Simulation summary

crystal  case  method  remark  overall barrier (largest rise from any state to a later one, desorption included) [eV]
hydroxylated monoclinic HfO$_2$($\bar{1}$11), OH_t = 2.3 nm⁻² and OH_br = 2.3 nm⁻² (t = terminal, br = bridging)  etch step *Hf + *OH + HF(g) + H2O(g) → *Hf-F + H2O(g) + H2O(g) (HF turning OH into H2O, with H2O as the proton's relay), 1.31 nm² cell  r2SCAN+rVV10  not checked against measurements; a better way to the gas may need less; no saddle was found; the barrier from the intact adsorbed state is unknown  2.56